Calculated properties

Compound	Space group	System	Method	Remark	Result
hydroxylated β-Ga₂O₃(010) (5.8 terminal OH/nm², 5.8 bridging OH/nm²)	-	surface O atom (bonded to 2 Ga, and to Mg of the adsorbate; 1.8 Å below the adsorbate-free surface's top heavy atom) beside the adsorbed product of the step O-H* + MgCp2 → O-Mg(C5H5)* + CpH, coverage 0.73 per nm²	r2SCAN on r2SCAN+rVV10 geometries	the product may have lower forms	O Bader charge (ground state) -1.35 e; QTAIM charge of O in the presence of the core hole, including the hole's charge -0.80 e
clean amorphous Al₂O₃	-	surface O atom (bonded to 2 Al; 3.7 Å below the adsorbate-free surface's top heavy atom) beside reacted EtOH (split into C2H5O (on Al) and H (on O)), coverage 0.90 per nm²	r2SCAN on r2SCAN+rVV10 geometries	one small patch, and a learned potential made the glass; other products may be lower	O Bader charge (ground state) -1.63 e; QTAIM charge of O in the presence of the core hole, including the hole's charge -0.90 e
Cu₂O	Pn-3m	nearest-neighbor Va(Cu)–Mg(Cu) pair, charge 0	r²SCAN	-	average net Bader charge of 4 oxygen atoms at a distance of 2.0 Å from the defect centre -1.20 e; average net Bader charge of 4 copper atoms at a distance of 2.8 Å from the defect centre 0.51 e; average net Bader charge of 3 copper atoms at a distance of 3.2 Å from the defect centre 0.54 e; average net Bader charge of 4 copper atoms at a distance of 3.7 Å from the defect centre 0.55 e
bixbyite In2O3	Ia-3	Al on In's site next to Hf on In's site, charge +1, on the In site with 6 O at 2.18 Å and the In site with 6 O at 2.13 to 2.23 Å, atom: O with 1 Al at 2.05 Å, 1 Hf at 2.07 Å and 2 In at 2.30 to 2.32 Å, 2.0 Å from the defect	r²SCAN	-	net Bader charge on O in the ground state -1.40 e; Δq_Bader(O) relative to the pristine bulk -0.11 e
clean Si₀.₅Ge₀.₅(100)-p(2×2) with buckled dimers	-	O atom (bonded to H and O, and to Si of the surface) of intact adsorbed H2O2, coverage 0.82 per nm²	r2SCAN on r2SCAN+rVV10 geometries	one random arrangement of the alloy; at best metastable, as a reacted form is lower; less sure, as electrons probably drifted into a level that the hole pulls down	QTAIM charge of O in the presence of the core hole, including the hole's charge -0.64 e; adsorbate's uptake of Bader electrons in response to core ionisation (overstates the charge transfer) 0.64
hydroxylated anatase TiO₂(001) surface (4.7 terminal OH/nm²)	-	surface O atom (bonded to H and Ti, and to C of the adsorbate; donating an H bond to O; 0.3 Å above the adsorbate-free surface's top heavy atom) beside intact adsorbed butanal, coverage 0.78 per nm²	r2SCAN on r2SCAN+rVV10 geometries	the real surface's full reconstruction is left out; at best metastable, as a reacted form is lower; a bond of the surface opens	O Bader charge (ground state) -1.22 e; QTAIM charge of O in the presence of the core hole, including the hole's charge -0.77 e
hydroxyl-covered monoclinic ZrO₂(-111) with a bridging OH density of 4.5 × 10¹⁴ cm⁻²	-	surface O atom (bonded to 2 H and Zr; donating an H bond to Se; 1.0 Å above the adsorbate-free surface's top heavy atom) beside reacted H2Se (split into HSe (on Zr) and H (on O)), coverage 0.75 per nm²	r2SCAN on r2SCAN+rVV10 geometries	other products may be lower	O Bader charge (ground state) -1.34 e; QTAIM charge of O in the presence of the core hole, including the hole's charge -0.92 e
(101) surface of α-cristobalite SiO₂ with a single-silanol density of 4.9 nm⁻²	-	surface O atom (bonded to Si, and to V of the adsorbate; 0.3 Å below the adsorbate-free surface's top heavy atom) beside the adsorbed product of the step O-H* + V(NMe2)4 → O-V(NMe2)3* + HNMe2, coverage 0.61 per nm²	r2SCAN on r2SCAN+rVV10 geometries	the product may have lower forms	O Bader charge (ground state) -1.44 e; QTAIM charge of O in the presence of the core hole, including the hole's charge -0.84 e
rhombohedral perovskite LaAlO3	-	Bi on Al's site, charge +2, atom: O with 1 Al at 1.89 Å, 1 Bi at 2.03 Å and 4 La at 2.51 to 3.11 Å, 2.0 Å from the defect	r²SCAN	-	net Bader charge on O in the ground state -1.37 e; Δq_Bader(O) relative to the pristine bulk 0.18 e
a-HfO₂ (6.7 OH/nm²)	-	surface O atom (bonded to H and 2 Hf, and to Zr of the adsorbate; 1.1 Å below the adsorbate-free surface's top heavy atom) beside the adsorbed product of the step O-H* + Zr(NMe2)4 → O-Zr(NMe2)3* + HNMe2, coverage 0.84 per nm²	r2SCAN on r2SCAN+rVV10 geometries	one small patch, and a learned potential made the glass; the product may have lower forms	O Bader charge (ground state) -1.36 e; QTAIM charge of O in the presence of the core hole, including the hole's charge -0.84 e
HfO₄Zr	Pc	nearest-neighbor Ti(Hf)–Al(Hf) pair, polar orthorhombic phase, Hf and Zr in alternate (001) planes, charge -1, atom: O with 1 Al at 2.01 Å, 2 Zr at 2.14 to 2.30 Å and 1 Ti at 2.26 Å, 2.0 Å from the defect	r²SCAN	-	net Bader charge on O in the ground state -1.39 e; Δq_Bader(O) relative to the pristine bulk -0.05 e
hexagonal La₂O₃	-	nearest-neighbor Va(O)–Si(La) pair, charge +3, on the O site with 6 La at 2.73 Å and the O site with 4 La at 2.37 to 2.45 Å, atom: O with 1 Si at 1.68 Å and 3 La at 2.45 to 2.51 Å, 1.7 Å from the defect	r²SCAN	-	net Bader charge on O in the ground state -1.54 e; Δq_Bader(O) relative to the pristine bulk -0.18 e
alpha-OSn	-	nearest-neighbor In(Sn)–In(Sn) pair, charge 0, atom: O with 3 Sn at 2.18 to 2.20 Å and 1 In at 2.30 Å, 2.3 Å from the defect	r²SCAN	-	net Bader charge on O in the ground state -1.30 e; Δq_Bader(O) relative to the pristine bulk 0.02 e
a-InGaZnO₄ (6.9 OH/nm²)	-	O atom (in C2H7O3Sn; bonded to C and Sn, and to Zn of the surface; accepting an H bond from O) of the adsorbed product of the step O-Sn(OMe)3* + H2O → O-Sn(OH)(OMe)2* + MeOH (earlier: Sn(OMe)4 monomer binds at O-H and loses OMe as MeOH), coverage 0.86 per nm²	r2SCAN on r2SCAN+rVV10 geometries	one small patch, and a learned potential made the glass; the surface is metastable, as it has a lower form; the product may have lower forms	O Bader charge (ground state) -1.22 e; QTAIM charge of O in the presence of the core hole, including the hole's charge -0.74 e; adsorbate's uptake of Bader electrons in response to core ionisation (overstates the charge transfer) 0.25
hydroxyl-terminated wurtzite ZnO(0001) with bridging OH at a surface density of 5.6 nm⁻²	-	O atom (bonded to H and O, and to Zn of the surface; donating an H bond to O; one of 2 alike) of intact adsorbed H2O2, coverage 0.92 per nm²	r2SCAN on r2SCAN+rVV10 geometries	the slab has an unscreened polarization field; at best metastable, as a reacted form is lower; a bond of the surface opens; less sure, as electrons probably drifted into a level that the hole pulls down	QTAIM charge of O in the presence of the core hole, including the hole's charge -0.40 e; adsorbate's uptake of Bader electrons in response to core ionisation (overstates the charge transfer) 0.41
NbC	Fm-3m	interstitial O, most stable site, O takes a site of C and pushes that atom out, O next to 6 Nb and 1 C, host C displaced off the lattice sites	r²SCAN	-	partial charge on oxygen from Bader analysis -1.37 e; volume of the O atom's Bader basin 10.7 Å^3